Simulation summary

| Compound | Functional | Remark | Segregation energy from its most stable site in bulk W (negative if bound) [eV] |
|---|---|---|---|
| diffusion of F along a Σ9 (114)[1-10] symmetrical tilt grain boundary in body-centred cubic W | DFT (PBEsol) | the same calculation in r2SCAN missed its lab check | -3.26 |